PBEsol+SOC gives VTeI [P21/m, No. 11] a net magnetic moment μ of 0.67 Bohr magnetons per atom.